Simulation summary

compound & system & theory & remark & Be 1s XPS chemical shift vs. Be on the Si site (q = -2) [eV] \\
\hline
4H-carborundum & complex of a Be-for-Si substitution and a F-for-C substitution, 4H polytype, charge +1, on the C site with 4 Si at 1.89 Å and the Si site with 4 C at 1.89 to 1.90 Å, atom: Be with 3 C at 1.79 to 1.80 Å, part of the defect & HSE06 ΔSCF on r2SCAN geometries & such values missed their lab check, which had only other elements & 1.82 \\